PBE gives GaIn$_{2}$BP$_{4}$ (Pm) (+4.5% shear strain between [010] and [001]) an E$_{strain}$ of 4.182 meV/atom and a shear stress of 1.419 GPa. PBEsol gives ZrHf3O8 (C222) (-1% biaxial strain in the (010) plane) an E$_{strain}$ of 2.597 meV/atom and an average in-plane normal stress (+ tensile, − compressive) of -2.832 GPa. GFN1-xTB (tight binding) predicts that ordered AlP$_{0.5}$As$_{0.5}$ (R3m) (+2.25% biaxial strain in the (11-20) plane) has an E$_{strain}$ of 8.800 meV/atom and an average in-plane normal stress (+ tensile, − compressive) of 2.849 GPa. SevenNet-0 (machine-learned potential) predicts that Mg$_{6}$S$_{5}$Se (P3m1) (+2% biaxial strain in the (10-10) plane) has an E$_{strain}$ of 4.980 meV/atom and an average in-plane normal stress (+ tensile, − compressive) of 1.663 GPa.